Calculated properties

With DFT-PBEsol, we obtain for LaYBi (P4/nmm) a stiffness matrix element C33 of 120.4 GPa, a stiffness matrix element C44 of 22.13 GPa, a Poisson's ratio (Voigt–Reuss–Hill average) of 0.277, a longitudinal sound speed in the polycrystalline material of 3.526 km/s, a S-wave velocity of the polycrystalline material of 1.958 km/s and an elastic Debye temperature θ<sub>D</sub> of 205.8 K.

Calculations on Br<sub>6</sub>CaKNaSr (R3) with DFT-PBEsol yield a stiffness matrix element C33 of 25.06 GPa, a stiffness matrix element C44 of 9.12 GPa, a frequency of the highest optical mode at Γ in the computed cell of 189.0 1/cm, an energy of mixing ΔE<sub>mix</sub> (reference states: KNaSr<sub>2</sub>Br<sub>6</sub> and KNaCa<sub>2</sub>Br<sub>6</sub>, both in space group R3) of 2.614 meV atom⁻¹, a Poisson's ratio (Voigt–Reuss–Hill average) of 0.348 and a longitudinal sound speed in the polycrystalline material of 3.020 km/s.

Calculations on Au<sub>3</sub>Rh<sub>2</sub>Y<sub>3</sub> (P-62m) with DFT-PBEsol yield a stiffness matrix element C33 of 137.9 GPa, a stiffness matrix element C44 of 46.02 GPa, a Poisson's ratio (Voigt–Reuss–Hill average) of 0.347, a longitudinal sound speed in the polycrystalline material of 3.908 km/s, a S-wave velocity of the polycrystalline material of 1.891 km/s and an elastic Debye temperature θ<sub>D</sub> of 232.8 K.

With DFT-PBEsol, we obtain for Hf<sub>3</sub>Pd<sub>5</sub> (P4/mmm) a stiffness matrix element C33 of 290.1 GPa, a stiffness matrix element C44 of 58.84 GPa and a Poisson's ratio (Voigt–Reuss–Hill average) of 0.355.

With DFT-PBEsol, we obtain for CuCoS2 (R-3m) a stiffness matrix element C33 of 342.7 GPa, a stiffness matrix element C44 of 14.07 GPa and a Poisson's ratio (Voigt–Reuss–Hill average) of 0.359.

Calculations on H<sub>12</sub>PbSnSr<sub>2</sub> (R-3) with DFT (LDA) yield a stiffness matrix element C33 of 138.7 GPa, a stiffness matrix element C44 of 10.06 GPa, a frequency of the highest optical mode at Γ in the computed cell of 1539 1/cm, a Poisson's ratio (Voigt–Reuss–Hill average) of 0.236, a longitudinal sound speed in the polycrystalline material of 3.500 km/s and a S-wave velocity of the polycrystalline material of 2.058 km/s.

Calculations on Ba4SrAu5 (P4/mmm) with DFT-PBEsol yield a stiffness matrix element C33 of 59.35 GPa, a stiffness matrix element C44 of 17.12 GPa, a Poisson's ratio (Voigt–Reuss–Hill average) of 0.316, a longitudinal sound speed in the polycrystalline material of 2.618 km/s, a S-wave velocity of the polycrystalline material of 1.359 km/s and an elastic Debye temperature θ<sub>D</sub> of 146.9 K.

With DFT-PBEsol, we obtain for Bi<sub>2</sub>RhY (P4/nmm) a stiffness matrix element C33 of 120.0 GPa, a stiffness matrix element C44 of 27.51 GPa, a Poisson's ratio (Voigt–Reuss–Hill average) of 0.333, a longitudinal sound speed in the polycrystalline material of 3.283 km/s, a S-wave velocity of the polycrystalline material of 1.643 km/s and an elastic Debye temperature θ<sub>D</sub> of 190.7 K.

With DFT-PBEsol, we obtain for Ge<sub>2</sub>In<sub>3</sub>Mg<sub>3</sub>Ni (P-62m) a stiffness matrix element C33 of 81.08 GPa, a stiffness matrix element C44 of 26.52 GPa, a Poisson's ratio (Voigt–Reuss–Hill average) of 0.361, a longitudinal sound speed in the polycrystalline material of 3.941 km/s, a S-wave velocity of the polycrystalline material of 1.837 km/s and an elastic Debye temperature θ<sub>D</sub> of 228.6 K.

With DFT-HSE06, we obtain for AgCa<sub>4</sub>Mg (P4/mmm) a stiffness matrix element C33 of 30.59 GPa, a stiffness matrix element C44 of 16.29 GPa and a Poisson's ratio (Voigt–Reuss–Hill average) of 0.285.

Calculations on Ca<sub>4</sub>InZn<sub>3</sub> (I4/mmm) with DFT-PBEsol yield a stiffness matrix element C33 of 56.24 GPa, a stiffness matrix element C44 of 35.23 GPa, a Poisson's ratio (Voigt–Reuss–Hill average) of 0.239, a longitudinal sound speed in the polycrystalline material of 4.173 km/s, a S-wave velocity of the polycrystalline material of 2.445 km/s and an elastic Debye temperature θ<sub>D</sub> of 277.4 K.

With DFT-PBEsol, we obtain for D019 Ir<sub>3</sub>W a stiffness matrix element C33 of 742.3 GPa, a stiffness matrix element C44 of 190.3 GPa, a Poisson's ratio (Voigt–Reuss–Hill average) of 0.263, a longitudinal sound speed in the polycrystalline material of 5.539 km/s, a S-wave velocity of the polycrystalline material of 3.141 km/s and an elastic Debye temperature θ<sub>D</sub> of 428.4 K.

With DFT-PBEsol, we obtain for CuRhScSi<sub>2</sub> (I-4m2) a stiffness matrix element C33 of 255.7 GPa, a stiffness matrix element C44 of 67.28 GPa, a Poisson's ratio (Voigt–Reuss–Hill average) of 0.338, a longitudinal sound speed in the polycrystalline material of 6.120 km/s, a S-wave velocity of the polycrystalline material of 3.028 km/s and an elastic Debye temperature θ<sub>D</sub> of 412.9 K.

With DFT-r2SCAN, we obtain for CaFeNP (P4/nmm) a stiffness matrix element C33 of 294.4 GPa, a stiffness matrix element C44 of 90.14 GPa, a Poisson's ratio (Voigt–Reuss–Hill average) of 0.250, a longitudinal sound speed in the polycrystalline material of 7.774 km/s, a S-wave velocity of the polycrystalline material of 4.490 km/s and an elastic Debye temperature θ<sub>D</sub> of 626.1 K.

With DFT-PBEsol, we obtain for Ir<sub>4</sub>NiRh<sub>5</sub> (P4/mmm) a stiffness matrix element C33 of 472.6 GPa, a stiffness matrix element C44 of 229.6 GPa, a highest spin magnetic moment among all atomic sites of 0.000 Bohr magnetons, a Poisson's ratio (Voigt–Reuss–Hill average) of 0.255, a longitudinal sound speed in the polycrystalline material of 5.876 km/s and a S-wave velocity of the polycrystalline material of 3.369 km/s.

Calculations on CaPdNiP2 (I-4m2) with DFT-PBEsol yield a stiffness matrix element C33 of 232.4 GPa, a stiffness matrix element C44 of 71.28 GPa, a Poisson's ratio (Voigt–Reuss–Hill average) of 0.297, a longitudinal sound speed in the polycrystalline material of 5.977 km/s, a S-wave velocity of the polycrystalline material of 3.213 km/s and an elastic Debye temperature θ<sub>D</sub> of 432.1 K.

With DFT-PBEsol, we obtain for CaPd4Ga6 (P-6m2) a stiffness matrix element C33 of 136.9 GPa, a stiffness matrix element C44 of 37.48 GPa and a Poisson's ratio (Voigt–Reuss–Hill average) of 0.399.

Calculations on ordered YTe<sub>0.5</sub>S<sub>0.5</sub> (P6<sub>3</sub>/mmc) with DFT-PBEsol yield a stiffness matrix element C33 of 140.4 GPa, a stiffness matrix element C44 of 74.77 GPa, a Poisson's ratio (Voigt–Reuss–Hill average) of 0.262, a longitudinal sound speed in the polycrystalline material of 5.020 km/s, a S-wave velocity of the polycrystalline material of 2.852 km/s and an elastic Debye temperature θ<sub>D</sub> of 327.7 K.

Calculations on Ru<sub>4</sub>ScSn<sub>3</sub> (I4/mmm) with DFT-PBEsol yield a stiffness matrix element C33 of 335.4 GPa, a stiffness matrix element C44 of 99.23 GPa, a Poisson's ratio (Voigt–Reuss–Hill average) of 0.278, a longitudinal sound speed in the polycrystalline material of 5.637 km/s, a S-wave velocity of the polycrystalline material of 3.124 km/s and an elastic Debye temperature θ<sub>D</sub> of 411.1 K.

With DFT-PBEsol, we obtain for Nb6CuP2 (P-62m) a stiffness matrix element C33 of 298.1 GPa, a stiffness matrix element C44 of 93.22 GPa, a Poisson's ratio (Voigt–Reuss–Hill average) of 0.379, a longitudinal sound speed in the polycrystalline material of 5.908 km/s, a S-wave velocity of the polycrystalline material of 2.606 km/s and an elastic Debye temperature θ<sub>D</sub> of 350.2 K.

With DFT-PBEsol, we obtain for YScCu2Ga2 (P-3m1) a stiffness matrix element C33 of 144.2 GPa, a stiffness matrix element C44 of 52.80 GPa, a Poisson's ratio (Voigt–Reuss–Hill average) of 0.240, a longitudinal sound speed in the polycrystalline material of 5.297 km/s, a S-wave velocity of the polycrystalline material of 3.096 km/s and an elastic Debye temperature θ<sub>D</sub> of 395.0 K.

With DFT-PBEsol, we obtain for Al<sub>4</sub>NiPtRu<sub>2</sub> (R-3m) a stiffness matrix element C33 of 371.0 GPa, a stiffness matrix element C44 of 82.52 GPa, a Poisson's ratio (Voigt–Reuss–Hill average) of 0.301, a longitudinal sound speed in the polycrystalline material of 6.090 km/s, a S-wave velocity of the polycrystalline material of 3.250 km/s and an elastic Debye temperature θ<sub>D</sub> of 459.9 K.

With DFT-PBEsol, we obtain for KHI2 (I4/mcm) a stiffness matrix element C33 of 13.20 GPa, a stiffness matrix element C44 of 3.95 GPa, a Poisson's ratio (Voigt–Reuss–Hill average) of 0.277, a longitudinal sound speed in the polycrystalline material of 2.271 km/s, a S-wave velocity of the polycrystalline material of 1.261 km/s and an elastic Debye temperature θ<sub>D</sub> of 129.9 K.

Calculations on H<sub>4</sub>ISb (P4/nmm) with rev-vdW-DF2 yield a stiffness matrix element C33 of 25.64 GPa, a stiffness matrix element C44 of 13.19 GPa, a frequency of the highest optical mode at Γ in the computed cell of 1885 1/cm and a Poisson's ratio (Voigt–Reuss–Hill average) of 0.281.